formula & case & theory & remark & change in adsorption energy from the clean surface (positive if weaker) [eV] \\
\hline
Al(CH3)3/θ-CuAl2(001) (Al termination, I precoverage 6.8 nm⁻²) & 1.46 nm² surface supercell & optB88-vdW//rev-vdW-DF2 & the same calculation in rev-vdW-DF2 missed its lab check on clean surfaces; the surface itself rearranges; it binds differently on the clean surface & 0.41 \\
NH2NH adsorbed on a (10-15) ruthenium surface already carrying 1.8 acetylacetonate groups per square nanometer & 1.69 nm² cell, acac: acetylacetonate & rev-vdW-DF2 & this method missed its lab check on clean surfaces; the clean surface's cell may differ in width & -0.12 \\
MoO2Cl2 on Si-precovered (17.7 nm⁻²), Si-terminated Mo3Si(110) & 1.35 nm² surface supercell & rev-vdW-DF2 & this method missed its lab check on clean surfaces; the surface itself rearranges; the layer rearranges into a higher form than its reference, and a lower one may exist; an adsorbed state may be short-lived; it may split as it lands; the search may have missed a lower arrangement of the layer & 0.52 \\
Ni(dmap)2 adsorbed on Ni/Si-terminated NiSi(111) precovered with 5.2 Cl per nm² & 1.54 nm² cell, dmap: 1-dimethylamino-2-propoxide & r2SCAN+rVV10//rev-vdW-DF2 & the same calculation in rev-vdW-DF2 missed its lab check on clean surfaces; the layer rearranges into a higher form than its reference, and a lower one may exist; an adsorbed state may be short-lived; the search may have missed a lower arrangement of the layer & 2.15 \\